{"formula": "NiGe", "sg": "#191", "case": "(20-21) face, spin-paired calculation", "xc": "r2SCAN", "work function [eV]": 4.87}
{"formula": "Mo2CrHg3B6P12", "sg": "#189", "case": "(0001) face, spin-paired calculation", "xc": "r2SCAN", "work function [eV]": 4.73}
{"formula": "HfTaAs2", "sg": "#187", "case": "(11-24) face", "xc": "r2SCAN+rVV10", "work function [eV]": 4.11}
{"formula": "TiWRe2", "sg": "#166", "case": "(10-10) face", "xc": "PBEsol", "work function [eV]": 4.26}
{"formula": "ScRh3Ga2", "sg": "#65", "case": "(151) face", "xc": "r2SCAN", "work function [eV]": 4.38}
{"formula": "antiperovskite Ba3SnO", "case": "(210) face", "xc": "r2SCAN+rVV10", "work function [eV]": 2.41}
{"formula": "FeAsSe", "sg": "#14", "case": "(100) face, spin-paired calculation", "xc": "r2SCAN+rVV10", "work function [eV]": 5.02}
{"formula": "Zr4CN3", "sg": "#164", "case": "(10-10) face", "xc": "r2SCAN", "work function [eV]": 3.05}
{"formula": "K2GeH2", "sg": "#2", "case": "(01-2) face", "xc": "r2SCAN", "work function [eV]": 1.91}
{"formula": "Zr4Pt2N", "sg": "#227", "case": "(100) face", "xc": "r2SCAN", "work function [eV]": 3.48}
{"formula": "Ti4ON4", "sg": "#87", "case": "(001) face", "xc": "PBEsol", "work function [eV]": 3.65}
{"formula": "MgTaN2", "sg": "#194", "case": "(10-10) face", "xc": "r2SCAN", "work function [eV]": 3.53}
{"formula": "Nb3W", "sg": "#67", "case": "(118) face", "xc": "r2SCAN", "work function [eV]": 4.61}
{"formula": "Y3Ni2B2N3", "sg": "#139", "case": "(112) face, spin-paired calculation", "xc": "r2SCAN", "work function [eV]": 2.86}
{"formula": "W6Mo", "sg": "#166", "case": "(10-17) face", "xc": "r2SCAN+D4", "work function [eV]": 4.80}
{"formula": "CsCuScTe3", "sg": "#63", "case": "(152) face", "xc": "r2SCAN+rVV10", "work function [eV]": 3.77}
{"formula": "Mo3C2", "sg": "Fddd", "case": "(013) surface", "xc": "r2SCAN", "work function [eV]": 4.27}
{"formula": "NdMnB4", "sg": "#55", "case": "(101) face", "xc": "r2SCAN", "work function [eV]": 3.53}
{"formula": "LaSi2", "sg": "#191", "case": "(11-20) face", "xc": "r2SCAN", "work function [eV]": 3.51}
{"formula": "ordered Ta2.5Nb0.5Re2", "sg": "#123", "case": "(105) face", "xc": "r2SCAN", "work function [eV]": 4.79}
{"formula": "Mg2NiZnGeSi", "sg": "Pmm2", "case": "(010) surface, no spin", "xc": "r2SCAN", "work function [eV]": 3.82}
{"formula": "TiWIr2Pt2Zn2", "sg": "#115", "case": "(111) face", "xc": "r2SCAN", "work function [eV]": 4.42}
{"formula": "Pd2Ag11Zn7", "sg": "#123", "case": "(113) face", "xc": "PBEsol", "work function [eV]": 4.53}
{"formula": "IrO3", "sg": "#182", "case": "(10-11) face", "xc": "r2SCAN", "work function [eV]": 6.92}